DFT results

Formula & Symmetry & Method & Result \\
\hline
CrMn$_2$CuO$_6$ & P1, no. 1 & r2SCAN+U & unsigned quadrupole coupling constant (QCC) of Cr 3.65 MHz; highest zero-field quadrupole resonance frequency of the Cr nuclei 2.08 MHz \\
Ag$_6$MgCa$_{12}$ & Im-3, no. 204 & r²SCAN & average QTAIM atomic volume of Ca 20.1 Å^3; average QTAIM atomic volume of Mg 87.3 Å^3; average QTAIM atomic volume of Ag 45.9 Å^3 \\
Ga$_8$Zn$_2$Pt & C2/m, no. 12 & r²SCAN & worst-axis ρ$_{0λ}$ 20.8 ×10⁻¹⁶ Ω m² \\
VCu$_2$RbS$_4$ & Ama2, no. 40 & r²SCAN & occupation n_3p per S atom 4.7; mean energy of the filled sulfur 3p states measured from the valence band edge -3.24 eV \\
AgCa$_2$F$_6$ & P4$_2$/mnm, no. 136 & r²SCAN & maximum integrated spin magnetization within an atomic sphere 0.60 μB; ΔE (lowest non-altermagnetic order minus lowest altermagnetic order) -3.1 meV per magnetic atom \\
SnCeCsSe$_3$ & P2$_1$/m, no. 11 & r2SCAN+rVV10 & Ce local moment 1.01 μB \\
TcPbO$_4$I & C2/m, no. 12 & r2SCAN+rVV10 shifted to the HSE06 gap & n$_∞$ 2.27; ion-clamped dielectric constant 5.17; refractive index at a wavelength of 589 nm 2.59; birefringence Δn at long wavelengths 0.253; Δn(589 nm) 0.516; absorption threshold for vertical transitions at α = 1 μm⁻¹ 2.05 eV \\
bromophenylboronic acid & P-1, no. 2 & r2SCAN+rVV10 & distance to the convex hull 182 meV/atom; crystal binding energy relative to isolated atoms 5.06 eV/atom; density 1.91 g/cm^3 \\
AcPbO$_2$I & P2$_1$/m, no. 11 & r2SCAN+rVV10 & distance to the convex hull 47 meV/atom; crystal binding energy relative to isolated atoms 5.15 eV/atom; density 7.31 g/cm^3; E$_{form}$ (SOC) -2.271 eV/atom \\
Au$_2$SrSi & Cmcm, no. 63 & r²SCAN & Re(ε) at 633 nm -0.05; ε″(633 nm) 14 \\
Rh$_2$Co$_3$ & Immm, no. 71 & r²SCAN & cell volume per atom 12.4 A^3/atom \\
NpU$_2$Cs$_2$Se$_6$ & C2/m, no. 12 & r2SCAN+rVV10 & U local moment 2.38 μB; Np local moment 3.68 μB \\